Calculated properties

Formula, Symmetry, System, Functional, Remark, ¹⁷⁵Lu isotropic hyperfine parameter a [MHz], Anisotropic ¹⁷⁵Lu hyperfine constant b (A∥ = a + 2b) [MHz]
monoclinic hafnia, P2_1/c, "Lu_Hf–Li_i complex, charge +1, spin 1/2, about C1 symmetry, nucleus: Lu with 7 O at 2.18 to 2.31 Å and 1 Li at 2.60 Å, part of the defect, 2.31 Å from the atom with the most spin", HSE06, the isotropic part lacks core polarization, -28.3, 0.48